Computed values

ωB97M-V//ωB97X-D3(BJ) gives gaseous AlMe2(hmds) (name: (bis(trimethylsilyl)amido)dimethylaluminium) a VIE of 8.46 eV.

ωB97M-V//ωB97X-D3(BJ) predicts that gaseous PtF(acac) (name: (acetylacetonato)fluoroplatinum) (remark: not checked against measurements) has a VIE of 8.71 eV, an adiabatic ionization potential of 8.47 eV, a vertical electron affinity of 1.31 eV, an EA (adiabatic) of 1.88 eV and a vertical detachment energy of the anion of 2.44 eV.

ωB97M-V//ωB97X-D3(BJ) gives gaseous La(NCO)3 (name: tris(isocyanato)lanthanum) (remark: not checked against measurements) a VIE of 10.61 eV, an adiabatic ionization potential of 9.70 eV, a vertical electron affinity of 1.37 eV, an EA (adiabatic) of 1.51 eV and a vertical detachment energy of the anion of 1.74 eV.

CCSD(T)//ωB97X-D3(BJ) predicts that gaseous ZrF4(AsH3) (name: (arsine)tetrafluorozirconium) (remark: not checked against measurements) has a VIE of 11.48 eV, an adiabatic IE to a weakly bound cationic complex of fragments of 9.57 eV, an adiabatic electron affinity (AEA) with the anion as a loose complex of fragments of 0.44 eV and a vertical detachment energy (VDE) of the anion as a loosely bound fragment complex of 2.04 eV.

r2SCAN-D4//ωB97X-D3(BJ) gives gaseous CoCl2Br (name: bromodichlorocobalt) (remark: not checked against measurements; this method's vertical and adiabatic electronic energies are in an impossible order, so at least one is poor) a VIE of 10.65 eV.

B2GP-PLYP-D3(BJ)//ωB97X-D3(BJ) gives gaseous Hf(OMe)4(SMe2) (name: (dimethyl sulfide)tetramethoxohafnium) (remark: not checked against measurements) a VIE of 8.94 eV, an adiabatic ionization potential of 7.88 eV, an adiabatic electron affinity (AEA) with the anion as a loose complex of fragments of 0.04 eV and a vertical detachment energy (VDE) of the anion as a loosely bound fragment complex of 3.78 eV.

CCSD(T)//ωB97X-D3(BJ) predicts that gaseous WOCl4(AsH3) (name: (arsine)tetrachlorooxotungsten) (remark: not checked against measurements) has a VIE of 10.37 eV, a vertical electron affinity of 3.24 eV, an EA (adiabatic) of 3.53 eV and a vertical detachment energy of the anion of 3.69 eV.

PBE0-D3(BJ)//ωB97X-D3(BJ) gives gaseous GeF(hmds) (name: (bis(trimethylsilyl)amido)fluorogermanium) (remark: not checked against measurements) a VIE of 8.85 eV, an adiabatic ionization potential of 8.19 eV, a vertical electron affinity of 0.28 eV, an EA (adiabatic) of 0.72 eV and a vertical detachment energy of the anion of 1.26 eV.